Computed values

formula & symmetry & case & functional & remark & typical spacing from one platinum atom to the closest other platinum atom [Å] & typical nearest-neighbor distance from Pt to Al [Å] & typical spacing from one aluminum atom to the closest other aluminum atom [Å] \\
\hline
Pt2Al3 & P-3m1 & antisite disorder, long-range order parameter 0.00, where 1 is ordered and 0 random & DFT-PBEsol & the lattice partly rebuilt itself on relaxing; a cell changed shape, which a film might not allow; not fully relaxed & 2.80 & 2.47 & 2.72 \\